MnCr₄AgSe₈ in F4̄3m, cubic
functional: HSE06
total magnetic moment per atom: 1.14 μ_B/atom

Cd₃BeTe₄ in I4̄2m, tetragonal, strained +1.12% in shear between [100] and [001]
functional: r²SCAN
calculated Eg: 1.64 eV

Cu₄HF₃ in Pm3̄m, cubic
functional: PBEsol
remark: doubtful: the gap is so narrow that the bands may be crossed or inverted
calculated Eg: 0.14 eV

Cd2SO4 in P2/c
functional: r²SCAN
calculated smallest direct gap: 2.901 eV

C8H10P2 in P21/c, at 4 GPa
functional: r²SCAN+D3(BJ)
longest H bond length in the first coordination shell: 1.101 angstrom
volume strain εV: -21.47 %

Cu₂Mg₂Ba₃Sb₄ in P3̄m1, trigonal
functional: SevenNet-l3i5+D3(BJ) (machine-learned potential)
minimum optical phonon frequency ω_min at the Γ point (imaginary modes negative): 34.10 cm^-1

U₂N₃I₃ in Pm, monoclinic
functional: rVV10
formation enthalpy: -1.12 eV atom⁻¹

BaTiS4 in C2/c
functional: PBEsol
remark: doubtful
me*: 2.35 m₀

CrMnB₈ in P2/m, monoclinic
functional: LDA
remark: doubtful: it includes the strain energy of another functional's geometry
formation enthalpy: -0.34 eV atom⁻¹

AuLa in P6₃/mmc, hexagonal
functional: BEEF-vdW
cell volume per atom: 31.5 Å³/atom

NdKO₂ in R3̄m, rhombohedral
functional: r²SCAN
cell volume per atom: 17.5 Å³/atom

SnAt₂ in R3̄m, rhombohedral
functional: HSE06
calculated Eg: 1.54 eV